Calculated properties

At the PBE level, Ga6N5P [Cm] shows a volume of 13.1 Å³/atom.
According to PET-OMat-S+D3(BJ) (machine-learned potential), SrV₂P₄O₁₄ [P-1, No. 2] (+1.5% [010] uniaxial strain) has a volume of 12.5 Å³/atom.